DFT results

Formula, Space group, Functional, Result
Ba2MnZn2As2O2, "I4/mmm, #139", PBEsol, density of states N(E) averaged over approximately EF ± 0.2 eV 0.354 states/eV per atom; spin polarization around the Fermi energy -75.58 %; maximum atom-resolved spin moment 3.801 Bohr magnetons
Co4PdPt3, I4/mmm, PBEsol+SOC, density of states N(E) averaged over approximately EF ± 0.2 eV 1.185 states/eV per atom; maximum atom-resolved spin moment 1.857 Bohr magnetons; maximum absolute site-resolved orbital moment m_orb 0.105 Bohr magnetons